formula, space group, case, functional, remark, result
the Σ29 (520)[001] symmetric tilt grain boundary in CsCl-type NiAl, -, -, PBEsol + Landauer transport, the same calculation in r2SCAN missed its lab check on pure metals' clean boundaries, resistance–area product (RA) 0.783 fΩ m²; average reflection probability R 44.2 %; area-normalized Landauer conductance 0.5649 ×10¹⁵ S/m²
Cd₂Hg, "I4/mmm, #139", structure optimized with r2SCAN, HSE06 + Boltzmann transport with a constant mean free path, the same calculation in r2SCAN missed its lab check; the mean Hall coefficient's sign depends on the scattering that is assumed, "ordinary Hall coefficient for B ∥ a and ωcτ ≪ 1 at 295 K (RH < 0 for electrons) 0.886 ×10⁻¹⁰ m³/C; ordinary Hall coefficient R0 in the low-field limit (T = 295 K, H ∥ c, negative for electrons) -0.197 ×10⁻¹⁰ m³/C; orientation-averaged normal Hall coefficient at 295 K (low field, negative for n-type conduction) 0.525 ×10⁻¹⁰ m³/C"
isolated neutral Li–Hg atom pair, -, "lowest-energy electronic solution found, classical scattering integral over the repulsive part of the pair potential, energy as ECM", scalar-relativistic ωB97M-V, not checked against measurements, σm at 100 eV 2.34 Å²; σm at 300 eV 1.24 Å²; σm at 1000 eV 0.553 Å²; σm at 3000 eV 0.234 Å²
Al–acac cleavage in Al(N(CH₃)₂)(acac)* forming Al(N(CH₃)₂)* and acac* on the Al/Rh-terminated (110) surface of RhAl, -, acac: acetylacetonate, rev-vdW-DF2, DFT didn't follow the whole path, "TS Al···O distance (bond cleavage) 2.60 Å; imaginary frequency of the transition state (magnitude, rigid slab) 70 cm⁻¹; Bader charge on the adsorbate in the transition state (net) 0.08 e; ZPE difference between transition state and initial state -0.08 eV"